CdBeSe2 (space group Pmc21) | PBEsol | hole effective mass mh* harmonically averaged over directions 0.360 m_0 | shear modulus (VRH average) 26.95 GPa | Hill-averaged Young's modulus 70.73 GPa | isotropic Poisson ratio (VRH) 0.312 | speed of sound (longitudinal, polycrystalline) 4.314 km/s
YLa3B4S12 (space group Pm) | PBEsol | hole effective mass mh* harmonically averaged over directions 1.133 m_0
ordered Cs3Au2Br0.5Cl0.5 (space group I4/mmm) | rMS-RPBEl | hole effective mass mh* harmonically averaged over directions 0.595 m_0 | mixing enthalpy with respect to P4/mmm Cs3Au2Br and P4/mmm Cs3Au2Cl 1.060 meV/atom
ordered Sr0.5Ca0.5B2C2 (space group I422) | PBEsol+D3 | hole effective mass mh* harmonically averaged over directions 0.517 m_0 | mixing enthalpy with respect to I4/mcm CaB2C2 and I4/mcm SrB2C2 13.16 meV/atom
RbNa2PS4 (space group I-42m) | r²SCAN | hole effective mass mh* harmonically averaged over directions 1.647 m_0
ordered InPSTe1.5Se1.5 (space group P1) | r²SCAN | hole effective mass mh* harmonically averaged over directions 0.683 m_0 | highest zone-center phonon frequency of the computed cell 527.0 cm⁻¹ | mixing enthalpy with respect to P1 InPSSe3 and P1 InPSTe3 8.513 meV/atom
ordered MgAu2Se2.5S1.5 (space group P1) | PBEsol (remark: doubtful) | hole effective mass mh* harmonically averaged over directions 0.818 m_0
Au2MgO4 (space group I41/a) | optPBE-vdW (remark: doubtful) | hole effective mass mh* harmonically averaged over directions 1.029 m_0
MgCdHgTe3 (space group P-4m2) | r²SCAN | hole effective mass mh* harmonically averaged over directions 0.239 m_0
BiYS2Se (space group P2/m) | MGGAC (remark: doubtful) | hole effective mass mh* harmonically averaged over directions 1.255 m_0
SnCu2SSe2 (space group Cmc21) | HSE06 | hole effective mass mh* harmonically averaged over directions 0.344 m_0
ordered Sn0.1Ge0.3Si0.6 (space group I-4m2) | MGGAC | hole effective mass mh* harmonically averaged over directions 0.218 m_0